DFT results

Within r²SCAN+rVV10, the band of the O-H stretch of hydrogen-bonded OH bonded to Si (2 modes per cell) at the reacting site before the step Hf-O-H* + TiCl4 → Hf-O-TiCl3* + HCl (earlier: HfCl4 binds at O-H and loses Cl as HCl, then H2O replaces the grafted group's Cl with OH, releasing HCl (three times)) on (101) surface of α-cristobalite SiO2 with 4.9 Q³ silanols/nm² (1.6 nm² cell) (remark: not checked against measurements) is found to have an IR band intensity per simulation cell (electric field along the surface normal) of 450 km/mol.
The band of the antisymmetric C-H stretch of CH3 bonded to Si (2 modes per cell) at the reacting site after the step SiH3CH3(g) → SiH3* + CH3* (at the two atoms of one dimer (bare Si and bare Ge)) on otherwise H-passivated Si(001)-(2×1) surface (2.4 nm² cell) was studied in r²SCAN+rVV10 (remark: not checked against measurements; the product may have lower forms), where its IR band intensity per simulation cell (electric field along the surface normal) equals 0.1 km/mol.